Computed values

barium diselenide (BaSe2) (C2/c, No. 15), temperature: 300
functional: r2SCAN+rVV10
lattice thermal conductivity κ_L in the c direction at room temperature from the phonon BTE with the r2SCAN functional: 1.04 W/m·K

Zn6GeO8 (P-42m, No. 111)
functional: HSE
theoretical energy band gap: 3.02 eV

Ti5SiSb2 (I4/mcm, No. 140)
functional: r²SCAN
ratio of the second-largest to the largest principal plasma energy: 0.58
solar absorptivity of a planar surface: 47 %
T_vis (daylight, 10 nm thick film): 31 %
localized surface plasmon resonance quality factor −ε_1/ε_2 at 532 nm: 0.00
reflectance R at λ = 532 nm: 43 %
variation of reflectance R with polarisation at 532 nm: 6 points

NaPtRhO4 (Imma)
functional: HSE
theoretical energy band gap: 2.84 eV

Mg4Zr13O30 (P-1, No. 2)
functional: a fit to the RPA's screening (on r2SCAN's bands)
screening wavenumber: 1.41 Å⁻¹

YNbB4 (P6/mmm), (10-13) surface
functional: r²SCAN
surface energy: 2.56 J/m²

TlMo3Te3 (P63/m, No. 176), (21-30) face
functional: r2SCAN+rVV10
surface energy: 0.32 J/m²

InAlSb2 (I-42d), carriers: holes
functional: a thermal average over PBEsol's bands (fitted to HSE06's, with spin-orbit coupling)
hole transport effective mass m*_σ from HSE06 bands: 0.364 m_e